DFT results

Pd2Au3Sn2 [C2/m], (010) surface, 8.7 Å film
functional: HSE12s
remark: doubtful: it includes the strain energy of another functional's geometry
surface energy: 0.95 J/m²

SnInAu2(1 0 0) surface [Pmmn, orthorhombic], film 8.5 angstroms in thickness
functional: HSEsol
remark: doubtful: it includes the strain energy of another functional's geometry
surface energy: 0.89 J/m²

MgCa2O3(11-20) surface [P-3m1, trigonal], film 9.7 angstroms in thickness
functional: MACE-MPA-0 (machine-learned potential)
surface energy: 1.38 J/m²

La2Cu3Si [P63/mmc], (10-10) surface, 9.5 Å film
functional: vdW-DF-cx
remark: doubtful: it includes the strain energy of another functional's geometry
surface energy: 1.42 J/m²

IrMnTiGe(1 1 0) surface [F-43m, cubic], film 8.4 angstroms in thickness
functional: PET-OMat-S (machine-learned potential)
surface energy: 1.80 J/m²

ZnNi2Sc2(0 1 0) surface [Immm, orthorhombic], film 10.2 angstroms in thickness
functional: DFT (PBEsol)
surface energy: 1.93 J/m²

Ba2NH [P-3m1], (11-20) surface, 3.9 Å film
functional: hybrid DFT (HSE06)
surface energy: 0.29 J/m²

Pt6MnMg5(0 0 1) surface [Immm, orthorhombic], film 12.4 angstroms in thickness
functional: hybrid DFT (HSE06)
remark: doubtful: it includes the strain energy of another functional's geometry
surface energy: 1.55 J/m²

Ir2TaZr(1 1 0) surface [P4/mmm, tetragonal], film 8.4 angstroms in thickness
functional: PET-OMAD-S (machine-learned potential)
surface energy: 2.40 J/m²

Fe5Ge(11-20) surface [P-3m1, trigonal], film 8.0 angstroms in thickness
functional: hybrid DFT (HSE06)
remark: doubtful: it includes the strain energy of another functional's geometry
surface energy: 1.66 J/m²

MgAu8Al2 [C2/m], (001) surface, 12.4 Å film
functional: DFT (r2SCAN)
remark: doubtful: it includes the strain energy of another functional's geometry
surface energy: 1.00 J/m²

Pt3CoFe2(1 1 0) surface [P2/m, monoclinic], film 9.2 angstroms in thickness
functional: SevenNet-0 (machine-learned potential)
surface energy: 1.39 J/m²